Computed values

r2SCAN gives an O atom (bonded to 1 In and 2 Ga; 2.60 Å from the defect) at an O vacancy (charge +2; the missing O was bonded to 3 Ga; nearest metals Ga at 2.0 Å, Ga at 2.1 Å, Ga at 2.2 Å, In at 3.2 Å and Ga at 3.7 Å) in non-crystalline In-Ga oxide of metal composition In:Ga = 1:2 (remark: such values missed their lab check; a learned potential made the glass; includes a lasting rearrangement of the glass) a ¹⁷O quadrupole coupling C_Q (eQV_zz/h) of 5.47 MHz and a η_Q of 0.82.
r2SCAN gives an O atom (bonded to 2 In and 1 Ga; 3.77 Å from the defect) at an O vacancy holding two H (charge +2; as one H on metal and a hydroxyl; the missing O was bonded to 2 In and 2 Ga; nearest metals Ga at 1.9 Å, Ga at 2.4 Å, In at 2.5 Å, In at 3.0 Å and In at 3.4 Å) in amorphous In-Ga-Zn oxide (In:Ga:Zn = 2:3:1) (remark: such values missed their lab check; a learned potential made the glass) a ¹⁷O quadrupole coupling C_Q (eQV_zz/h) of 6.09 MHz and a η_Q of 0.59.